Calculated properties

| Compound | Case | Functional | Remark | ΔHr at 298 K [eV] |
|---|---|---|---|---|
| the reaction RuOF4(g) + 1/2 CH3CH(CH3)OH(g) → Ru(s) + 3/2 CF2O(g) + 3/2 H2(g) + HF(g) | - | ωB97M(2) with measured sublimation enthalpies | the same calculation in ωB97M-V missed its lab check | -2.75 |
| the reaction Rh(acac)3(g) + 9 O2(g) → Rh(s) + 9 CO2(g) + 6 CO(g) + 21/2 H2(g) | acac: acetylacetonate | ωB97M-V with measured sublimation enthalpies | this method missed its lab check | -31.22 |
| reaction 1/2 [IrCl3]2(g) + 1/2 SiH3N(CH3)2(g) → Ir(s) + 1/2 SiHCl3(g) + 1/2 CH3NCH2(g) + 3/2 HCl(g) | - | ωB97M(2) with measured sublimation enthalpies | the same calculation in ωB97M-V missed its lab check | -2.41 |
| solid molybdenum formation via MoF₅(g) + 5/2 HCHO(g) → Mo(s) + 5/2 CO(g) + 5 HF(g) | - | ωB97M-V with measured sublimation enthalpies | this method missed its lab check | -0.56 |
| reaction MoF₅(g) + 13/8 Si₂H₆(g) → MoSi₂(s) + 5/4 SiF₄(g) + 39/8 H₂(g), per MoF₅ consumed | - | CCSD(T) with measured sublimation enthalpies and rev-vdW-DF2's formation energy of the solid | - | -10.21 |